Calculated properties

compound & system & functional & remark & result \\
\hline
4H-SiC & point defect Vac_C, on the quasi-cubic site of C, net spin 1 μB at charge -1 and 0 μB at charge -2 & DD-r2SCAN + one-dimensional multiphonon theory with HSE06 coupling & one charge is never the lowest (negative U); this level is far from its measurements; depends on where the coupling is taken; such values missed their lab check badly, and real capture can be far faster & electron trapping cross-section at 300 K, direct multiphonon mechanism, trap charge -1 before capture 1.3e-18 cm² \\
m-HfO2 & point defect Ir_Hf, net spin 3 μB at charge +2 and 2 μB at charge +1, in a metastable form at charge +1 & HISS + one-dimensional multiphonon theory with HSE06 coupling & the spin is unsure; the carrier changes its orbital on the way; the host also self-traps holes; such values missed their lab check badly, and real capture can be far faster & direct nonradiative multiphonon hole capture cross section at T = 300 K, initial charge state +1 1.3e-18 cm² \\
GaN & Vac_N–Cd_Ga complex, net spin 1 μB at charge +1 and 0 μB at charge 0 & DD-r2SCAN + one-dimensional multiphonon theory with HSE06 coupling & one charge is never the lowest (negative U); other routes probably dominate; such values missed their lab check badly, and real capture can be far faster & electron trapping cross-section at 300 K, direct multiphonon mechanism, trap charge +1 before capture 6.9e-24 cm² \\
beta-Si3N4 & point defect Al_Si, net spin 1 μB at charge 0 and 0 μB at charge -1 & HSE06 + one-dimensional multiphonon theory & from an extrapolated curve; near or past the s-wave limit, so it only shows fast capture; such values missed their lab check badly, and real capture can be far faster & direct nonradiative multiphonon hole capture cross section at T = 300 K, initial charge state -1 2.3e-13 cm²; direct nonradiative multiphonon hole capture cross section at T = 150 K, initial charge state -1 4.8e-13 cm²; direct nonradiative multiphonon hole capture cross section at T = 450 K, initial charge state -1 1.4e-13 cm²; nonradiative hole capture coefficient at 300 K, direct multiphonon emission, for a centre initially in charge state -1 2.7e-06 cm³/s; activation energy of the hole capture cross section near 300 K for charge state -1 -0.03 eV \\